Relaxed structures from a DFT study of Ti on B's site at the coherent twin boundary on (111) in BAs (F-43m); a rotation twin

They can include metastable forms, forms that only their symmetry keeps from distorting, and reference structures, such as a clean host or a free molecule. Many lattices were held, and may come from another functional. Learned potentials proposed many of the starting structures, and made any amorphous part.

A periodic cell with the fault and a point defect at one site (144 As, 143 B and 1 Ti atoms, charge +1), relaxed in r2SCAN:
288
Lattice="10.1538 -5.8623 0 0 11.7246 0 0 0 33.2042" pbc="T T T"
As 10.151 -5.861 2.054
As 5.075 -2.93 2.051
As 8.46 -2.931 2.053
As 3.383 0.001 2.054
As 6.767 0.001 2.051
As 10.152 0.001 2.051
As 1.69 2.933 2.054
As 5.074 2.932 2.053
As 8.459 2.933 2.051
As 3.382 5.864 2.051
As 6.767 5.863 2.051
As 1.69 8.796 2.053
B 6.767 -3.907 2.742
B 1.69 -0.972 2.747
B 5.075 -0.976 2.744
B 8.46 -0.976 2.742
B 0.001 1.954 2.746
B 3.38 1.954 2.746
B 6.767 1.955 2.742
B 10.152 1.956 2.742
B 1.69 4.887 2.744
B 5.075 4.886 2.742
B 8.459 4.886 2.744
B 3.382 7.818 2.742
As 6.765 -3.906 4.812
As 10.145 -3.903 4.824
As 5.076 -0.977 4.816
As 8.457 -0.975 4.812
As 3.389 1.959 4.824
As 6.769 1.956 4.812
As 10.152 1.953 4.812
As 1.69 4.888 4.816
As 5.077 4.887 4.812
As 8.458 4.885 4.816
As 3.382 7.815 4.812
As 1.69 10.741 4.824
B 6.768 -1.954 5.508
B 10.15 -1.948 5.508
B 1.69 0.978 5.504
B 5.08 0.977 5.508
B 8.46 0.978 5.502
B 3.384 3.914 5.509
B 6.766 3.909 5.508
B 10.148 3.906 5.508
B 1.69 6.841 5.508
B 5.075 6.84 5.502
B 8.455 6.839 5.508
B 3.386 9.768 5.508
As 6.766 -1.953 7.579
As 10.137 -1.94 7.577
As 1.69 0.978 7.603
As 5.093 0.984 7.577
As 8.46 0.978 7.568
As 3.397 3.922 7.578
As 6.768 3.909 7.579
As 10.148 3.89 7.578
As 1.69 6.839 7.579
As 5.075 6.84 7.568
As 8.441 6.846 7.577
As 3.386 9.752 7.577
B 8.456 -2.929 8.277
B 3.445 -0.035 8.301
B 6.781 -0.001 8.277
B 10.146 0.014 8.277
B 5.078 2.934 8.277
B 8.451 2.92 8.277
B 1.69 3.004 8.302
B 10.089 5.827 8.302
B 3.389 5.876 8.277
B 6.753 5.861 8.277
B 1.69 8.791 8.277
B 5.083 8.783 8.277
Ti 1.689 0.978 10.188
As 8.457 -2.929 10.368
As 3.704 -0.184 10.373
As 6.831 -0.012 10.369
As 10.13 0.062 10.37
As 5.078 2.934 10.369
As 8.417 2.883 10.37
As 1.691 3.303 10.373
As 9.83 5.677 10.373
As 3.404 5.924 10.37
As 6.704 5.851 10.369
As 5.117 8.745 10.369
As 1.691 8.791 10.369
B 6.774 -1.957 11.074
B 10.084 -1.856 11.092
B 5.193 0.989 11.092
B 8.46 0.978 11.084
B 10.102 3.801 11.093
B 6.761 3.905 11.074
B 3.451 4.006 11.092
B 1.691 6.848 11.074
B 5.075 6.84 11.084
B 8.342 6.851 11.093
B 3.433 9.664 11.092
As 1.691 0.977 12.955
As 6.772 -1.956 13.144
As 10.146 -1.942 13.149
As 5.089 0.978 13.149
As 8.46 0.978 13.149
As 3.39 3.921 13.149
As 6.764 3.907 13.144
As 10.146 3.897 13.15
As 1.691 6.845 13.144
As 5.076 6.84 13.149
As 8.447 6.84 13.149
As 3.39 9.76 13.149
B 1.691 -0.956 13.778
B 5.081 -0.98 13.829
B 8.456 -0.973 13.84
B 0.017 1.944 13.778
B 3.365 1.944 13.778
B 10.151 1.949 13.84
B 6.773 1.957 13.839
B 1.691 4.892 13.83
B 5.08 4.89 13.84
B 8.455 4.883 13.83
B 3.384 7.811 13.84
B 6.762 7.819 13.84
As 6.768 -3.907 15.907
As 1.691 -0.967 15.868
As 5.076 -0.976 15.901
As 8.459 -0.976 15.907
As 0.008 1.95 15.868
As 3.375 1.95 15.868
As 6.769 1.956 15.907
As 1.691 4.886 15.902
As 5.077 4.886 15.907
As 8.46 4.886 15.901
As -0.001 7.816 15.907
As 3.383 7.816 15.907
B 5.075 -2.93 16.592
B 8.468 -2.935 16.579
B 0.002 0.003 16.574
B 3.38 0.003 16.574
B 6.767 0.001 16.592
B 1.691 2.928 16.574
B 5.069 2.928 16.579
B 8.461 2.932 16.592
B -0.001 5.862 16.592
B 3.383 5.862 16.592
B 6.769 5.863 16.592
B 1.691 8.802 16.579
As 5.076 -2.93 18.663
As 8.465 -2.933 18.655
As 0.001 0.002 18.652
As 3.382 0.002 18.652
As 6.767 0 18.663
As 1.691 2.929 18.652
As 5.071 2.929 18.655
As 8.461 2.932 18.663
As 0 5.862 18.663
As 3.383 5.862 18.663
As 6.769 5.863 18.663
As 1.691 8.799 18.655
B 8.463 -4.886 19.347
B 3.383 -1.951 19.347
B 6.771 -1.955 19.347
B 1.691 0.977 19.345
B 5.073 0.977 19.347
B 0.001 3.907 19.347
B 3.382 3.907 19.346
B 6.766 3.907 19.347
B 1.691 6.843 19.347
B 0 9.774 19.346
B 8.46 0.977 19.35
B 5.076 6.84 19.35
As 8.462 -4.885 21.42
As 3.384 -1.953 21.42
As 6.77 -1.955 21.42
As 1.692 0.977 21.419
As 5.075 0.977 21.42
As 8.461 0.977 21.422
As 0 3.907 21.42
As 3.383 3.907 21.42
As 6.767 3.908 21.42
As 1.692 6.841 21.42
As 5.076 6.839 21.422
As 0 9.772 21.42
B 6.769 -3.909 22.11
B 1.691 -0.976 22.11
B 5.077 -0.977 22.109
B 8.461 -0.977 22.11
B 0 1.954 22.11
B 3.383 1.954 22.11
B 6.767 1.954 22.11
B 1.691 4.886 22.109
B 5.075 4.885 22.11
B 8.46 4.885 22.109
B -0.001 7.818 22.11
B 3.384 7.818 22.11
As 6.769 -3.908 24.182
As 1.691 -0.976 24.182
As 5.076 -0.977 24.181
As 8.461 -0.977 24.182
As -0.001 1.954 24.182
As 3.384 1.954 24.181
As 6.768 1.954 24.181
As 1.691 4.886 24.181
As 5.076 4.885 24.181
As 8.46 4.886 24.181
As -0.001 7.817 24.181
As 3.384 7.817 24.181
B 10.153 -5.862 24.872
B 5.076 -2.931 24.872
B 8.461 -2.931 24.873
B 3.384 0 24.872
B 6.768 0 24.872
B 10.153 0.001 24.872
B 1.691 2.932 24.872
B 5.076 2.931 24.872
B 8.46 2.932 24.872
B 3.383 5.863 24.872
B 6.768 5.862 24.872
B 1.691 8.794 24.873
As 10.152 -5.862 26.966
As 5.075 -2.931 26.966
As 8.46 -2.931 26.966
As 3.383 0 26.966
As 6.768 0 26.966
As 10.152 0.001 26.966
As 1.691 2.932 26.966
As 5.075 2.932 26.966
As 8.46 2.932 26.966
As 3.383 5.863 26.966
As 6.768 5.863 26.966
As 1.691 8.794 26.966
B 6.768 -3.908 27.661
B 10.153 -3.907 27.661
B 1.691 -0.976 27.661
B 5.076 -0.976 27.662
B 8.46 -0.976 27.661
B 3.383 1.955 27.661
B 6.768 1.955 27.662
B 10.152 1.955 27.661
B 1.691 4.886 27.662
B 5.076 4.886 27.661
B 8.46 4.886 27.661
B 3.383 7.817 27.662
As 6.767 -3.907 29.73
As 10.152 -3.907 29.73
As 1.69 -0.976 29.73
As 5.075 -0.976 29.731
As 8.46 -0.976 29.73
As 3.382 1.955 29.73
As 6.767 1.955 29.731
As 10.152 1.955 29.73
As 1.69 4.886 29.731
As 5.075 4.886 29.73
As 8.459 4.886 29.731
As 3.383 7.817 29.731
B 8.46 -4.884 30.421
B 3.383 -1.953 30.421
B 6.768 -1.953 30.421
B 10.152 -1.953 30.421
B 1.69 0.978 30.421
B 5.075 0.978 30.421
B 8.46 0.978 30.421
B 3.383 3.909 30.421
B 6.767 3.909 30.421
B 10.152 3.909 30.421
B 1.691 6.841 30.421
B 5.075 6.84 30.421
As 8.46 -4.884 32.493
As 3.383 -1.952 32.493
As 6.768 -1.953 32.493
As 10.152 -1.953 32.493
As 1.69 0.978 32.493
As 5.075 0.978 32.493
As 8.46 0.978 32.493
As 3.382 3.909 32.493
As 6.766 3.909 32.493
As 10.152 3.91 32.493
As 1.69 6.841 32.493
As 5.075 6.841 32.493
B 10.152 -5.861 33.184
B 5.075 -2.93 33.183
B 8.461 -2.931 33.184
B 3.382 0.002 33.184
B 6.767 0.001 33.183
B 10.152 0.001 33.184
B 1.69 2.932 33.185
B 5.073 2.931 33.184
B 8.459 2.933 33.183
B 3.382 5.864 33.183
B 6.767 5.863 33.183
B 1.69 8.797 33.184

A periodic cell with the fault and a point defect at one site (144 As, 143 B and 1 Ti atoms, charge +1), relaxed in r2SCAN:
288
Lattice="10.1538 -5.8623 0 0 11.7246 0 0 0 33.2042" pbc="T T T"
As 8.439 -2.918 2.04
As 5.098 2.944 2.04
As 1.692 8.769 2.041
As 3.4 -0.009 2.077
As 6.77 0.003 2.051
As 10.151 0 2.051
As 8.463 2.93 2.051
As 1.692 2.95 2.077
As 3.387 5.862 2.051
As 6.768 5.865 2.051
As 10.138 5.854 2.077
As 5.075 8.792 2.051
B 10.119 -3.887 2.76
B 5.09 -0.984 2.759
B 8.458 -0.968 2.751
B 10.149 1.948 2.751
B 3.419 1.975 2.76
B 6.778 1.954 2.751
B 1.692 4.901 2.759
B 5.081 4.894 2.751
B 8.449 4.879 2.759
B 3.39 7.81 2.751
B 6.76 7.816 2.751
B 1.692 10.709 2.76
Ti 1.693 0.979 4.588
As 9.848 -3.73 4.843
As 5.084 -0.98 4.827
As 8.422 -0.929 4.824
As 10.134 1.898 4.824
As 6.829 1.966 4.824
As 3.692 2.132 4.843
As 1.692 4.894 4.827
As 5.117 4.932 4.824
As 8.455 4.882 4.827
As 3.405 7.76 4.824
As 6.71 7.829 4.824
As 1.692 10.396 4.843
B 6.766 -1.951 5.524
B 10.105 -1.846 5.541
B 5.194 0.967 5.541
B 8.462 0.978 5.529
B 10.086 3.814 5.541
B 6.773 3.911 5.524
B 3.434 4.016 5.541
B 1.693 6.836 5.524
B 5.077 6.84 5.529
B 8.345 6.829 5.541
B 3.453 9.676 5.541
As 1.693 0.978 7.387
As 6.768 -1.953 7.594
As 10.148 -1.941 7.598
As 5.091 0.977 7.598
As 8.462 0.978 7.598
As 3.391 3.921 7.598
As 6.771 3.91 7.594
As 10.147 3.898 7.598
As 1.693 6.838 7.594
As 5.077 6.84 7.598
As 8.448 6.839 7.598
As 3.393 9.76 7.599
B 0.02 0.012 8.222
B 3.366 0.012 8.222
B 1.693 2.91 8.222
B 5.083 -2.934 8.291
B 8.458 -2.928 8.28
B 6.776 -0.003 8.291
B 5.082 2.934 8.28
B 8.456 2.928 8.291
B 0 5.87 8.291
B 3.385 5.87 8.291
B 6.764 5.86 8.291
B 1.693 8.79 8.281
As 0.01 0.006 10.337
As 3.375 0.006 10.337
As 1.693 2.92 10.337
As 5.079 -2.931 10.379
As 8.461 -2.93 10.372
As 6.771 -0.001 10.378
As 5.079 2.932 10.372
As 8.461 2.931 10.379
As 0.001 5.864 10.379
As 3.385 5.864 10.379
As 6.769 5.861 10.379
As 1.693 8.792 10.372
B 1.693 0.977 11.048
B 8.469 -4.888 11.054
B 6.77 -1.955 11.069
B 3.383 -1.947 11.054
B 5.071 0.975 11.054
B 8.462 0.977 11.072
B 0.006 3.903 11.054
B 3.38 3.903 11.054
B 6.769 3.908 11.069
B 1.693 6.84 11.07
B 5.077 6.839 11.072
B 0.002 9.778 11.054
As 8.466 -4.887 13.127
As 6.771 -1.955 13.136
As 3.384 -1.95 13.127
As 1.693 0.977 13.122
As 5.073 0.975 13.127
As 8.462 0.977 13.137
As 0.004 3.905 13.127
As 3.381 3.905 13.127
As 6.769 3.907 13.136
As 1.693 6.84 13.136
As 5.077 6.839 13.137
As 0.001 9.775 13.127
B 6.772 -3.91 13.82
B 1.693 -0.975 13.818
B 5.077 -0.977 13.82
B 8.465 -0.979 13.82
B 0.003 1.952 13.817
B 3.383 1.952 13.817
B 6.766 1.952 13.82
B 1.693 4.884 13.82
B 5.074 4.883 13.82
B 8.462 4.885 13.82
B 0 7.819 13.82
B 3.385 7.819 13.82
As 6.772 -3.91 15.893
As 1.693 -0.977 15.892
As 5.077 -0.978 15.893
As 8.464 -0.979 15.893
As 0.001 1.953 15.891
As 3.384 1.953 15.891
As 6.768 1.952 15.893
As 1.693 4.884 15.893
As 5.076 4.883 15.893
As 8.462 4.885 15.893
As 0 7.818 15.893
As 3.385 7.818 15.893
B 5.078 -2.932 16.582
B 8.463 -2.933 16.583
B 0 -0.001 16.582
B 3.384 -0.001 16.582
B 6.77 -0.002 16.582
B 1.693 2.93 16.582
B 5.076 2.929 16.583
B 8.461 2.93 16.582
B 0.001 5.862 16.582
B 3.384 5.862 16.582
B 6.769 5.861 16.582
B 1.692 8.794 16.583
As 5.078 -2.932 18.656
As 8.462 -2.933 18.656
As 0 -0.001 18.656
As 3.385 -0.001 18.656
As 6.77 -0.002 18.656
As 1.693 2.93 18.655
As 5.076 2.93 18.656
As 8.461 2.93 18.656
As 0 5.862 18.656
As 3.385 5.862 18.656
As 6.769 5.861 18.656
As 1.692 8.793 18.656
B 3.385 -1.955 19.346
B 6.77 -1.956 19.346
B 1.692 0.976 19.346
B 5.077 0.975 19.345
B 8.461 0.976 19.345
B 0 3.907 19.345
B 3.384 3.907 19.345
B 6.769 3.907 19.346
B 1.692 6.839 19.346
B 5.077 6.838 19.345
B 8.462 6.838 19.345
B 0 9.769 19.346
As 3.385 -1.955 21.419
As 6.769 -1.955 21.419
As 1.692 0.976 21.419
As 5.077 0.976 21.419
As 8.461 0.976 21.419
As 0 3.907 21.419
As 3.384 3.907 21.419
As 6.769 3.907 21.419
As 1.692 6.838 21.419
As 5.077 6.838 21.419
As 8.462 6.838 21.419
As 0 9.769 21.419
B 5.077 -0.978 22.109
B 8.461 -0.978 22.109
B 0 1.953 22.109
B 3.384 1.953 22.109
B 6.769 1.953 22.109
B 1.692 4.884 22.109
B 5.077 4.884 22.109
B 8.461 4.884 22.109
B 0 7.815 22.109
B 3.384 7.815 22.109
B 6.769 7.815 22.109
B 1.692 10.746 22.109
As 5.077 -0.978 24.181
As 8.461 -0.978 24.18
As 0 1.953 24.18
As 3.384 1.953 24.18
As 6.769 1.953 24.18
As 1.692 4.884 24.181
As 5.076 4.884 24.18
As 8.461 4.884 24.181
As 0 7.815 24.181
As 3.384 7.815 24.181
As 6.769 7.815 24.18
As 1.692 10.746 24.18
B 8.461 -2.932 24.872
B 3.384 -0.001 24.872
B 6.769 -0.001 24.872
B 1.692 2.93 24.872
B 5.076 2.93 24.872
B 8.461 2.93 24.872
B -0.001 5.861 24.872
B 3.384 5.861 24.872
B 6.768 5.861 24.872
B 1.692 8.792 24.872
B 5.077 8.792 24.872
B 0 11.724 24.872
As 8.461 -2.932 26.966
As 0 -0.001 26.966
As 3.384 -0.001 26.966
As 6.769 -0.001 26.966
As 1.692 2.93 26.966
As 5.076 2.93 26.966
As 8.46 2.93 26.966
As -0.001 5.862 26.966
As 3.384 5.862 26.966
As 6.768 5.861 26.966
As 1.692 8.793 26.966
As 5.077 8.792 26.966
B 6.77 -3.91 27.663
B 1.692 -0.977 27.662
B 5.076 -0.978 27.661
B 8.462 -0.978 27.663
B 0 1.953 27.662
B 3.383 1.953 27.662
B 6.768 1.953 27.663
B 1.692 4.884 27.661
B 5.075 4.884 27.663
B 8.461 4.885 27.661
B -0.001 7.817 27.663
B 3.384 7.817 27.663
As 6.769 -3.909 29.732
As 1.692 -0.977 29.732
As 5.075 -0.977 29.729
As 8.462 -0.978 29.732
As 0 1.953 29.732
As 3.383 1.953 29.732
As 6.768 1.953 29.732
As 1.692 4.884 29.729
As 5.075 4.885 29.732
As 8.462 4.885 29.729
As -0.001 7.817 29.732
As 3.384 7.817 29.732
B 8.463 -4.887 30.423
B 3.384 -1.952 30.423
B 6.768 -1.954 30.419
B 1.692 0.977 30.424
B 5.074 0.976 30.423
B 8.461 0.977 30.422
B 0.002 3.906 30.423
B 3.382 3.907 30.423
B 6.77 3.909 30.419
B 1.692 6.838 30.419
B 5.076 6.839 30.422
B 0 9.773 30.423
As 8.461 -4.884 32.497
As 3.383 -1.954 32.497
As 6.764 -1.951 32.489
As 10.152 -1.955 32.497
As 1.692 0.977 32.5
As 5.076 0.978 32.497
As 8.461 0.977 32.493
As 3.385 3.908 32.497
As 6.774 3.911 32.489
As 1.692 6.834 32.489
As 5.076 6.839 32.493
As 0 9.77 32.497
B 5.075 -2.93 33.185
B 8.455 -2.927 33.178
B 0.004 0.003 33.193
B 3.379 0.003 33.193
B 6.768 0.001 33.185
B 1.692 2.926 33.193
B 5.083 2.935 33.178
B 8.462 2.932 33.185
B 0 5.861 33.185
B 3.384 5.861 33.185
B 6.77 5.863 33.185
B 1.692 8.787 33.178

A periodic cell with the fault and a point defect at one site (144 As, 143 B and 1 Ti atoms, charge +1), relaxed in r2SCAN:
288
Lattice="10.1538 -5.8623 0 0 11.7246 0 0 0 33.2042" pbc="T T T"
As 8.406 -2.918 1.975
As 3.378 -0.011 2.023
As 6.749 -0.002 2.035
As 10.137 -0.011 2.034
As 1.68 2.93 2.023
As 8.439 2.919 2.039
As 3.374 5.845 2.035
As 6.748 5.848 2.039
As 10.136 5.851 2.02
As 1.677 8.738 1.975
As 5.059 8.784 2.034
As 5.037 2.908 2.06
B 10.1 -3.879 2.615
B 1.691 10.686 2.615
B 5.066 -0.988 2.733
B 8.44 -0.976 2.725
B 6.741 1.949 2.741
B 10.135 1.943 2.724
B 1.677 4.88 2.733
B 5.059 4.863 2.741
B 8.45 4.878 2.718
B 3.375 7.797 2.725
B 6.751 7.805 2.724
B 3.333 1.924 2.774
As 9.956 -3.664 4.63
As 1.805 10.454 4.63
As 5.084 -0.983 4.81
As 8.421 -0.923 4.808
As 10.135 1.933 4.803
As 6.724 1.959 4.816
As 5.059 4.843 4.816
As 1.691 4.893 4.81
As 8.461 4.885 4.788
As 3.412 7.754 4.808
As 6.741 7.81 4.803
As 3.219 1.858 4.877
B 8.448 -4.862 5.487
B 6.77 -1.955 5.511
B 10.116 -1.84 5.514
B 5.016 0.97 5.52
B 8.42 1.005 5.509
B 3.349 3.858 5.52
B 6.761 3.903 5.514
B 1.692 6.84 5.511
B 5.081 6.789 5.509
B 0.014 9.746 5.487
B 3.465 9.68 5.513
Ti 0.946 0.546 5.801
As 8.488 -4.854 7.587
As 3.409 -1.956 7.593
As 6.784 -1.94 7.586
As 5.104 0.985 7.595
As 8.478 0.994 7.582
As 0.011 3.929 7.593
As 3.405 3.927 7.595
As 6.785 3.917 7.584
As 1.713 6.844 7.586
As 5.1 6.844 7.582
As 0.041 9.777 7.587
As 1.83 1.056 7.886
B 5.102 -2.928 8.284
B 8.48 -2.905 8.287
B 0.041 0.023 8.309
B 6.795 0.015 8.286
B 5.094 2.94 8.29
B 8.477 2.949 8.277
B 0.016 5.881 8.284
B 3.411 5.876 8.286
B 6.793 5.866 8.277
B 1.725 8.796 8.287
B 3.479 -0.024 8.371
B 1.719 3.024 8.371
As 5.103 -2.924 10.382
As 8.484 -2.916 10.384
As 0.022 0.012 10.408
As 3.438 -0.006 10.445
As 6.796 0.013 10.382
As 5.097 2.942 10.387
As 8.483 2.946 10.375
As 1.714 2.979 10.445
As 0.02 5.881 10.382
As 3.409 5.878 10.382
As 6.793 5.873 10.375
As 1.718 8.805 10.384
B 8.479 -4.87 11.077
B 3.413 -1.96 11.099
B 6.791 -1.942 11.076
B 1.723 0.994 11.094
B 5.117 0.993 11.1
B 8.484 0.992 11.075
B 0.009 3.935 11.099
B 3.418 3.934 11.1
B 6.791 3.92 11.073
B 1.714 6.851 11.076
B 5.102 6.85 11.075
B 0.022 9.777 11.077
As 8.48 -4.873 13.148
As 6.788 -1.943 13.147
As 8.481 0.991 13.146
As 6.79 3.92 13.145
As 1.712 6.849 13.147
As 5.098 6.849 13.146
As 0.02 9.78 13.148
As 3.405 -1.953 13.161
As 1.713 0.989 13.16
As 5.104 0.991 13.161
As 0.011 3.925 13.161
As 3.411 3.925 13.161
B 6.787 -3.897 13.834
B 1.711 -0.97 13.838
B 5.097 -0.968 13.838
B 8.475 -0.962 13.84
B 0.016 1.967 13.838
B 3.407 1.967 13.84
B 6.793 1.968 13.84
B 1.71 4.897 13.838
B 5.101 4.898 13.84
B 8.481 4.896 13.833
B 0.019 7.826 13.834
B 3.404 7.82 13.84
As 6.784 -3.9 15.905
As 1.706 -0.97 15.908
As 5.092 -0.969 15.908
As 8.473 -0.966 15.909
As 0.013 1.963 15.908
As 3.4 1.963 15.909
As 6.786 1.965 15.909
As 1.707 4.895 15.908
As 5.095 4.895 15.909
As 8.476 4.894 15.905
As 0.015 7.825 15.905
As 3.4 7.821 15.909
B 5.091 -2.924 16.593
B 8.474 -2.922 16.593
B 0.013 0.008 16.593
B 3.398 0.007 16.594
B 6.782 0.009 16.596
B 1.705 2.939 16.593
B 5.092 2.94 16.594
B 8.477 2.94 16.594
B 0.013 5.871 16.594
B 3.399 5.869 16.596
B 6.784 5.871 16.594
B 1.706 8.8 16.593
As 5.086 -2.926 18.663
As 8.47 -2.925 18.663
As 0.009 0.006 18.663
As 3.394 0.005 18.664
As 6.778 0.006 18.665
As 1.701 2.937 18.664
As 5.087 2.937 18.664
As 8.472 2.937 18.664
As 0.009 5.868 18.663
As 3.394 5.867 18.665
As 6.779 5.869 18.664
As 1.701 8.799 18.663
B 8.47 -4.88 19.351
B 3.393 -1.949 19.35
B 6.777 -1.949 19.35
B 1.7 0.982 19.35
B 5.085 0.982 19.351
B 8.47 0.983 19.351
B 0.008 3.913 19.35
B 3.393 3.913 19.351
B 6.778 3.914 19.35
B 1.7 6.844 19.351
B 5.085 6.844 19.351
B 0.009 9.776 19.351
As 8.466 -4.883 21.42
As 3.389 -1.951 21.42
As 6.773 -1.952 21.42
As 1.696 0.98 21.42
As 5.081 0.98 21.42
As 8.466 0.98 21.42
As 0.004 3.911 21.42
As 3.389 3.911 21.42
As 6.773 3.911 21.42
As 1.696 6.842 21.42
As 5.081 6.842 21.42
As 0.004 9.773 21.42
B 6.772 -3.906 22.107
B 1.695 -0.975 22.107
B 5.08 -0.975 22.107
B 8.464 -0.975 22.107
B 0.003 1.956 22.107
B 3.388 1.956 22.107
B 6.772 1.956 22.107
B 1.695 4.887 22.107
B 5.08 4.887 22.107
B 8.465 4.887 22.107
B 0.003 7.819 22.107
B 3.387 7.818 22.107
As 10.152 -3.909 24.175
As 5.075 -0.978 24.175
As 8.46 -0.978 24.175
As 3.383 1.953 24.175
As 6.768 1.953 24.175
As 10.153 1.954 24.175
As 1.691 4.884 24.175
As 5.076 4.884 24.175
As 8.46 4.884 24.175
As 3.383 7.816 24.175
As 6.768 7.816 24.175
As 1.691 10.747 24.175
B 8.459 -2.932 24.865
B 3.382 -0.001 24.863
B 6.767 -0.001 24.864
B 10.152 -0.001 24.864
B 1.69 2.929 24.863
B 5.075 2.93 24.864
B 8.459 2.93 24.864
B 3.383 5.861 24.864
B 6.767 5.861 24.864
B 10.151 5.861 24.865
B 1.69 8.792 24.864
B 5.075 8.792 24.864
As 8.454 -2.935 26.956
As 3.376 -0.004 26.953
As 6.762 -0.003 26.954
As 10.147 -0.004 26.954
As 1.685 2.925 26.953
As 5.07 2.927 26.956
As 8.454 2.927 26.955
As 3.378 5.857 26.954
As 6.762 5.858 26.955
As 10.146 5.857 26.956
As 1.685 8.789 26.956
As 5.07 8.79 26.954
B 10.146 -3.913 27.649
B 5.067 -0.98 27.644
B 8.454 -0.981 27.648
B 3.377 1.95 27.648
B 10.146 1.949 27.648
B 6.762 1.95 27.649
B 1.685 4.878 27.644
B 5.07 4.881 27.649
B 8.452 4.88 27.649
B 3.378 7.811 27.648
B 6.761 7.812 27.648
B 1.684 10.743 27.649
As 10.142 -3.916 29.716
As 5.062 -0.981 29.707
As 8.449 -0.982 29.713
As 3.374 1.947 29.715
As 6.758 1.948 29.716
As 10.142 1.945 29.714
As 1.682 4.874 29.708
As 5.066 4.878 29.716
As 8.447 4.877 29.716
As 3.374 7.808 29.713
As 6.756 7.811 29.714
As 1.68 10.74 29.715
B 6.75 -1.956 30.393
B 10.142 -1.96 30.4
B 1.681 0.97 30.404
B 5.065 0.971 30.403
B 8.449 0.971 30.405
B 3.374 3.901 30.403
B 6.754 3.899 30.411
B 10.139 3.9 30.401
B 1.681 6.823 30.393
B 5.065 6.832 30.405
B 8.447 6.831 30.402
B 3.373 9.763 30.4
As 6.74 -1.954 32.456
As 10.135 -1.962 32.468
As 1.679 0.969 32.474
As 5.062 0.97 32.473
As 8.446 0.969 32.476
As 3.371 3.898 32.473
As 6.748 3.895 32.485
As 10.136 3.894 32.469
As 1.678 6.814 32.456
As 5.062 6.829 32.476
As 8.441 6.83 32.47
As 3.369 9.757 32.468
B 8.425 -2.929 33.127
B 1.677 8.76 33.127
B 3.373 -0.011 33.158
B 6.752 -0.006 33.165
B 10.138 -0.01 33.164
B 1.677 2.926 33.158
B 5.052 2.916 33.182
B 8.443 2.921 33.17
B 3.371 5.849 33.165
B 6.752 5.851 33.17
B 10.138 5.852 33.156
B 5.06 8.784 33.164
